Calculations on rhombohedral graphite (carbon) (R-3m) with rev-vdW-DF2 yield a lowest ω_opt(Γ) (< 0 if imaginary) of 854.9 1/cm.

Calculations on tetragonal CrNi4 (I4/m) with HSE yield a C33 of 311.8 GPa, a C44 of 141.8 GPa, a VRH Poisson's ratio of 0.331, a longitudinal sound speed in the polycrystalline material of 6.302 km/s, a transverse acoustic velocity v_T in polycrystalline form of 3.164 km/s and a θ_D from elastic constants of 483.5 K.

With HSE, we obtain for orthorhombic TaNbWMn (Imm2) an average DOS within approximately ±0.4 eV of the Fermi level of 0.605 states/eV per atom.

With GGA-PBEsol, we obtain for Ti4GaB2S (P-6m2) an electrical resistivity at 300 K of 50.2 μΩ cm.

With N12, we obtain for trigonal In6NP2As3 (P3m1) (+2% (0001) biaxial strain) a volume of 25.5 Å³ per atom.

Calculations on CaInSeS (R3m) with r²SCAN (remark: without LO-TO splitting) yield a highest phonon wavenumber at q = 0 (without LO–TO splitting) of 222 1/cm.

Calculations on trigonal ordered Rb0.5K2.5P (P3m1) with r²SCAN yield a lowest ω_opt(Γ) (< 0 if imaginary) of 51.11 1/cm.

Calculations on orthorhombic Zr3Mo (Cmmm) with r²SCAN yield a mass per unit volume of 7.412 g/cm³, a mean NN distance of 2.937 Å, a length of lattice vector a of 7.224 Å, a unit-cell edge length b of 13.46 Å, a unit-cell parameter c of 3.405 Å and a mean distance between the Zr site and its first-shell neighbors of 3.175 Å.